DFT results

titanium oxyfluoride (TiOF₂) (Pm) by HSE06 -> mean atomic volume 14.0 Å^3/atom
KNbOCl4 (C2) by r²SCAN+rVV10 -> formation energy -2.11 eV per atom
Ba3Lu4(PO4)6 (P21) by r²SCAN -> magnetization M 0.00 μ_B/atom
Ga₂GeS₄ (P-3m1) by HSE06 -> calculated E_g 1.53 eV
Ir₂As (Fm-3m) by r²SCAN with the coupling to phonons -> γ (r2SCAN) 2.38 mJ/(mol K²)
KLiCuF₅ (Amm2) by HSE06 -> mean atomic volume 13.5 Å^3/atom
MgAu₂ (I4/mmm) by r²SCAN -> calculated density 13.17 g/cc, energy above the convex hull of competing phases 8 meV atom⁻¹, atomization energy per atom 3.32 eV per atom, density of states at the Fermi level 0.29 per eV per atom
RbH₂IBr₂ (Cm), gap: HSE06, wavelength: 589, thickness: 500 by PBE with spin-orbit coupling, by independent particles and with the shift to HSE06's gap, at long wavelengths -> zero-frequency IPA refractive index n(0) including spin–orbit interaction 1.78, long-wavelength birefringence in the independent-particle approximation with spin-orbit coupling 0.264
CaNb₂S₄ (Pbcm) by r²SCAN -> calculated density 4.22 g/cc, energy above the convex hull of competing phases 20 meV atom⁻¹, atomization energy per atom 5.48 eV per atom
CaPtIn₂ (Cmcm) by r²SCAN -> flat-surface solar absorptance 41 %, −ε′/ε″ (633 nm) 0.17, reflectance (633 nm) 55 %, visible light transmittance of a film 10 nm thick 29 %, reflectance contrast between polarisations at 633 nm 4 points, average interband ε_2 from 800 to 2500 nm 23.0
ScGaAl₂ (P4/mmm) by GGA-PBE -> calculated density 4.07 g/cc, energy above the convex hull of competing phases 2 meV atom⁻¹, atomization energy per atom 3.87 eV per atom, density of states at the Fermi level 0.36 per eV per atom
Mg3SiO4F2 (Pnma) by r²SCAN -> magnetization M 0.00 μ_B/atom
Pb₃SnS₃I₂ (P3m1) by r²SCAN+rVV10 -> m*_DOS,e 0.35 m0, m*_e along the lightest axis 0.33 m0, largest principal value of the conduction-band effective mass tensor 0.60 m0, energy of the next band above the CBM at the same k-point, relative to the CBM 1.25 eV, hole density-of-states effective mass 0.25 m0, effective hole mass m_h* along the direction of smallest mass 0.21 m0
La₂Pd₃Ge₄ (Cmcm) by a learned potential, at 300 K with vibrations, on a structure that the potential relaxed and DFT didn't -> vibrationally corrected equilibrium volume at room temperature (machine learning interatomic potential) 19.92 Å^3/atom
Li₃S₂ (P-3m1) by r²SCAN -> mean atomic volume 16.8 Å^3/atom
Sr₂AsH (R-3m) by G0W0@r²SCAN (with r²SCAN's spin-orbit coupling added) -> calculated minimum direct band gap (G0W0+SOC) 2.43 eV, calculated G₀W₀+SOC gap difference E_g(direct) − E_g(fundamental) 0.20 eV